Simulation summary

compound; space group; system; theory; volume [Å³ per atom]
Ga4NP2As; Cm, #8; under uniaxial strain of +1.5% in the [001] direction; r2SCAN; 18.4
Ir3Al; I4/mcm, #140; P = 5 GPa; PBEsol; 13.7
LaGe3; P6_3/mmc, #194; -; r²SCAN-L; 22.1
Zn3Lu4Ga; P4/mmm, #123; -; PBEsol; 20.3
HgZnSSe; R3m; -1.5% biaxial strain in the (0001) plane; PET-MAD-S 1.6+D3(BJ) (machine-learned potential); 23.4
Sc2C; P-3m1, #164; -0.75% (0001) biaxial strain; r2SCAN; 17.8
ZrMnO4; P2_1/c, #14; P = 6 GPa; PET-OMat-S (machine-learned potential); 11.0
Sc6AlGaO2; Fmmm; -1% uniaxial strain along [010]; r2SCAN; 16.9
Sc2PtCu2; I4/mmm, #139; under uniaxial strain of -0.8% in the [110] direction; r2SCAN; 15.9
TaRu2Al5; I4/mmm, #139; -; r²SCAN+rVV10; 14.7
SnSeO5; C2/c, #15; -; r2SCAN; 14.4
Mn4FeNi3; Pmmm, #47; under uniaxial strain of +2% in the [010] direction; SevenNet-0 (machine-learned potential); 12.2
B19 MoRh; Pmma, #51; +1% (100) biaxial strain; r2SCAN; 14.7
HfSn2TiS8; C2/m, #12; +1.2% (001) biaxial strain; r2SCAN; 23.1
AgCu2AsSO3; Cm, #8; -; PBEsol; 13.9
Ta2Si; I4/mcm, #140; under uniaxial strain of +0.8% in the [110] direction; PBEsol; 15.9